## TiWVC3 (P3m1), +1% biaxial strain in the (10-10) plane
HSE12s results
minimum optical phonon frequency ω_min at the Γ point (imaginary modes negative): 102.6 cm-1

## ReCoB2 (Amm2)
HSEsol results
minimum optical phonon frequency ω_min at the Γ point (imaginary modes negative): 119.9 cm-1

## IrNiGeSi (Pmn21)
PET-OMat-S (machine-learned potential) results
minimum optical phonon frequency ω_min at the Γ point (imaginary modes negative): 82.84 cm-1

## WZnAl2 (I-4m2), at 10 GPa
HISS results
minimum optical phonon frequency ω_min at the Γ point (imaginary modes negative): 160.3 cm-1